Computed values

| Formula | Symmetry | System | Method | Remark | Result |
|---|---|---|---|---|---|
| Nb4B2SnGe | P-6m2 | - | DFT (PBEsol) | - | calculated band gap 0.00 eV |
| orthorhombic BSF | Amm2, no. 38 | - | HSE06+D3 | - | lattice constant a 2.966 Å; density 1.866 g/cm³; mean distance to the nearest neighbour 1.483 Å |
| Ca2SbI | R-3m | - | DFT (r2SCAN) | - | elastic Debye temperature 204.6 K |
| Ag2AlAsS4 | P1 | +1.6% biaxial strain in the (001) plane | HISS | doubtful: the cells may differ in a second way, such as a distortion that only some of them made, so their differences needn't come from the stated change | volume 22.9 Å³/atom |